r²SCAN+rVV10 predicts that the (122) surface of POBr3 (space group Pnma) has an E_surf of 0.1 J m⁻².
r2SCAN gives the (31-1) surface of Zr2Ta2C3 (space group C2/m) an E_surf of 2.1 J m⁻².
r2SCAN gives a (100)-oriented surface of Ho3Pd3Ga8 (space group Immm, No. 71) an E_surf of 1.4 J m⁻².
r2SCAN predicts that a (110)-oriented surface of Tm2Mo3Si4 (space group P21/c, No. 14) has an E_surf of 2.1 J m⁻².